First-principles data

| Formula | Space group | Functional | Electron density-of-states effective mass [m₀] | Conduction band effective density of states N_c at 300 K [cm^-3] | CB1–CB2 separation [eV] | m_h* [m₀] | Effective hole mass for density of states calculations [m₀] | N_v at 300 K [cm^-3] |
|---|---|---|---|---|---|---|---|---|
| KBi(NO3)Cl3 | #14 | DFT (r2SCAN) | 5.9 | 3.6e+20 | 0.00 | 3.8 | 9.4 | 7.2e+20 |